Simulation summary

Crystal	Symmetry	Theory	Computed bandgap [eV]
ZnCd4STe4	Cm	r2SCANh	1.6